Calculated properties

* Ca8Ag2Bi (No. 12): DFT-r2SCAN Ag 4d orbital occupancy per atom 9.9, band center ε_4d − E_F of occupied Ag states -5.19 eV, Bi 6s orbital occupancy per atom 1.9, band center ε_6s − E_F of occupied Bi states -11.02 eV, Bi 6p orbital occupancy per atom 4.9, band center ε_6p − E_F of occupied Bi states -2.56 eV
* YMg2Pt2 (No. 139): DFT-r2SCAN shear modulus μ 22.1 GPa, E 61.6 GPa, lateral contraction ratio ν 0.40, density ρ 8.84 g cm⁻³, bulk modulus B 97.9 GPa, universal anisotropy factor A_U 1.2
* Ca2Zn3 (No. 71): DFT-r2SCAN enthalpy of formation -0.3 eV atom⁻¹
* RbAlTi3O8 (No. 8): DFT-r2SCAN O 2p orbital occupancy per atom 5.0, centroid of the occupied O 2p PDOS (E_VBM = 0) -2.33 eV
* InGa3 (No. 194): DFT-r2SCAN In 5s orbital occupancy per atom 1.2, band center ε_5s − E_F of occupied In states -4.57 eV, In 5p orbital occupancy per atom 1.7, band center ε_5p − E_F of occupied In states -4.31 eV, Ga 4s orbital occupancy per atom 1.3, band center ε_4s − E_F of occupied Ga states -5.02 eV
* SrAl2SnS6 (C2/c): r²SCAN+rVV10 shifted to the HSE06 gap refractive index at 589 nm for light polarized along b 2.55, n(589 nm) at 36° from the a axis 2.62, refractive index at 589 nm at 19° to the c axis 2.80
* Pd2Au8In (No. 12): DFT-r2SCAN average interband dielectric loss factor ε″ over the 800–2500 nm band 16
* Y3Ni4Zn2 (No. 38): DFT-r2SCAN interband part of Im ε(ω) at a photon energy of 0.5 eV 73, interband part of Im ε(ω) at a photon energy of 0.75 eV 48, interband part of Im ε(ω) at a photon energy of 1 eV 38, interband part of Im ε(ω) at a photon energy of 1.25 eV 33, interband part of Im ε(ω) at a photon energy of 1.5 eV 24, interband part of Im ε(ω) at a photon energy of 2 eV 19